DFT results

Task: estimate the r2SCAN+U result for monoclinic Co2NaK2F7 [No. 5].
Answer: mean atomic volume 14.3 A^3/atom